r2SCAN gives cubic Cu6InO8 (space group Fm-3m) a B/G of 3.64, a longitudinal elastic wave velocity (v_l) of 6.15 km/s, a transverse speed of sound of 2.76 km/s, an average elastic wave velocity v_m of 3.11 km/s, a Θ_D of 397 K and a minimum lattice thermal conductivity of 1.2 W/(m K).

r2SCAN predicts that monoclinic K3Ta2AsS11 (space group Cc) has a B/G of 1.69, a longitudinal elastic wave velocity (v_l) of 2.99 km/s, a transverse speed of sound of 1.72 km/s, an average elastic wave velocity v_m of 1.91 km/s, a Θ_D of 193 K and a minimum lattice thermal conductivity of 0.41 W/(m K).

r2SCAN predicts that tetragonal TiFeNi6 (space group P4/mmm) (remark: metallic, and in good metals electrons carry most of the heat) has a B/G of 2.04, a longitudinal elastic wave velocity (v_l) of 6.43 km/s, a transverse speed of sound of 3.50 km/s, an average elastic wave velocity v_m of 3.90 km/s, a Θ_D of 520 K and a minimum lattice thermal conductivity of 1.5 W/(m K).

r2SCAN gives monoclinic AgCrTiS4 (space group P2/m) a B/G of 2.74, a longitudinal elastic wave velocity (v_l) of 4.73 km/s, a transverse speed of sound of 2.34 km/s, an average elastic wave velocity v_m of 2.63 km/s, a Θ_D of 293 K and a minimum lattice thermal conductivity of 0.73 W/(m K).

r2SCAN gives YAgSeS (space group P21) a B/G of 2.14, a longitudinal elastic wave velocity (v_l) of 4.37 km/s, a transverse speed of sound of 2.35 km/s, an average elastic wave velocity v_m of 2.62 km/s, a Θ_D of 273 K and a minimum lattice thermal conductivity of 0.62 W/(m K).

r2SCAN predicts that monoclinic Sc2S3 (space group C2/c) has a B/G of 1.50, a longitudinal elastic wave velocity (v_l) of 6.51 km/s, a transverse speed of sound of 3.87 km/s, an average elastic wave velocity v_m of 4.28 km/s, a Θ_D of 460 K and a minimum lattice thermal conductivity of 1.0 W/(m K).

r2SCAN predicts that LaHf2Pd9 (space group P4/mmm) (remark: metallic, and in good metals electrons carry most of the heat) has a B/G of 2.19, a longitudinal elastic wave velocity (v_l) of 4.63 km/s, a transverse speed of sound of 2.47 km/s, an average elastic wave velocity v_m of 2.76 km/s, a Θ_D of 321 K and a minimum lattice thermal conductivity of 0.82 W/(m K).

r2SCAN+rVV10 gives tetragonal Zn2GeTe4 (space group I-42m) a B/G of 1.73, a longitudinal elastic wave velocity (v_l) of 3.31 km/s, a transverse speed of sound of 1.89 km/s, an average elastic wave velocity v_m of 2.10 km/s, a Θ_D of 201 K and a minimum lattice thermal conductivity of 0.41 W/(m K).

r2SCAN predicts that hexagonal Zr2V3Pt (space group P6_3/mmc) (remark: metallic, and in good metals electrons carry most of the heat) has a B/G of 2.24, a longitudinal elastic wave velocity (v_l) of 5.33 km/s, a transverse speed of sound of 2.82 km/s, an average elastic wave velocity v_m of 3.15 km/s, a Θ_D of 367 K and a minimum lattice thermal conductivity of 0.94 W/(m K).

r2SCAN+rVV10 predicts that hexagonal InGa3Te4 (space group P6_3mc) has a B/G of 1.58, a longitudinal elastic wave velocity (v_l) of 2.91 km/s, a transverse speed of sound of 1.71 km/s, an average elastic wave velocity v_m of 1.89 km/s, a Θ_D of 178 K and a minimum lattice thermal conductivity of 0.35 W/(m K).

r2SCAN gives Hf5Au3 (space group P4/mmm) (remark: metallic, and in good metals electrons carry most of the heat) a B/G of 3.20, a longitudinal elastic wave velocity (v_l) of 3.66 km/s, a transverse speed of sound of 1.72 km/s, an average elastic wave velocity v_m of 1.94 km/s, a Θ_D of 212 K and a minimum lattice thermal conductivity of 0.54 W/(m K).

r2SCAN gives orthorhombic Sc2GaS (space group Cmcm) (remark: metallic, and in good metals electrons carry most of the heat) a B/G of 1.55, a longitudinal elastic wave velocity (v_l) of 6.40 km/s, a transverse speed of sound of 3.77 km/s, an average elastic wave velocity v_m of 4.18 km/s, a Θ_D of 469 K and a minimum lattice thermal conductivity of 1.1 W/(m K).

r2SCAN predicts that hexagonal Sr3AlN3 (space group P6_3/m) has a B/G of 1.68, a longitudinal elastic wave velocity (v_l) of 5.25 km/s, a transverse speed of sound of 3.03 km/s, an average elastic wave velocity v_m of 3.36 km/s, a Θ_D of 374 K and a minimum lattice thermal conductivity of 0.88 W/(m K).

r2SCAN predicts that hexagonal Pd6Ge2As (space group P-62m) (remark: metallic, and in good metals electrons carry most of the heat) has a B/G of 4.19, a longitudinal elastic wave velocity (v_l) of 4.53 km/s, a transverse speed of sound of 1.93 km/s, an average elastic wave velocity v_m of 2.18 km/s, a Θ_D of 262 K and a minimum lattice thermal conductivity of 0.76 W/(m K).

r2SCAN gives rhombohedral SrCa2Ga2Al2 (space group R-3m) (remark: metallic, and in good metals electrons carry most of the heat) a B/G of 1.23, a longitudinal elastic wave velocity (v_l) of 4.49 km/s, a transverse speed of sound of 2.81 km/s, an average elastic wave velocity v_m of 3.09 km/s, a Θ_D of 311 K and a minimum lattice thermal conductivity of 0.64 W/(m K).

r2SCAN gives double perovskite Sr2LuIrO6 a B/G of 2.40, a longitudinal elastic wave velocity (v_l) of 5.58 km/s, a transverse speed of sound of 2.89 km/s, an average elastic wave velocity v_m of 3.23 km/s, a Θ_D of 405 K and a minimum lattice thermal conductivity of 1.1 W/(m K).